According to HSE06, tetragonal GeSb2Se2Te2 in I-4m2 has a calculated band gap of 0.0 eV.
At the WC level, hexagonal WSi2 in P6222 shows a calculated band gap of 0.0 eV. Experiment gives WSi2 (hexagonal, P6222) a band gap of 0.4 eV (film, thermal gap from intrinsic region above 800 K, metastable phase, sheet resistivity vs temperature).
According to PET-MAD-S 1.6 (machine-learned potential), rhombohedral WTiCSi in R3m has an elastic stiffness coefficient c44 of 111.8 GPa, a polycrystalline Poisson's ratio ν (Hill average) of 0.294, a longitudinal wave speed cL in a polycrystal of 6.138 km s⁻¹, an isotropic aggregate VS of 3.315 km s⁻¹ and a Debye characteristic temperature from elastic data of 469.9 K.
At the PBEsol level, trigonal TiSiC2 in P3m1 (9 GPa) (remark: doubtful) shows a hole effective mass mh* harmonically averaged over directions of 0.710 m_e.
At the MACE-MPA-0 (machine-learned potential) level, monoclinic Rb2TaNbO6 in Pm (remark: doubtful: it relaxed to a cell whose proportions differ from the given one's by over 8%) shows a min. optical phonon freq. at Γ (imag. as negative) of -60.97 1/cm.
According to PBEsol, rhombohedral Co2Pd2Mn in R3m (biaxial ε∥ = +2.4%, (0001) plane) has a relative change in the (0001) interplanar spacing of -1.686 %.
According to WC, LiMg2Zn in Fm-3m has an electronic DOS in a window of about ±0.2 eV centered on the Fermi energy of 0.256 states/eV per atom and an average band velocity magnitude at EF of 10.88 10⁵ m/s.
At the PBE level, a two-dimensional structure of FeSe (uniaxial ε = -2% along the shortest lattice translation) (remark: doubtful) shows a min. optical phonon freq. at Γ (imag. as negative) of 140.7 1/cm.
According to PBEsol, hexagonal MgCuO2 in P-6m2 has an atomic volume of 11 A^3/atom.
At the PBE level, orthorhombic ordered Sc0.75In0.25N in Pmmm shows a calculated density of 5.322 g/cm³ and a mean nearest-neighbour distance of 2.261 Å.
According to PBEsol, cubic CsMoH3 in Pm-3m has a largest atomic spin magnetic moment of 2.549 μ_B.
At the PET-MAD-S 1.6 (machine-learned potential) level, trigonal Al3As2Sb in P3m1 shows an atomic volume of 25 A^3/atom.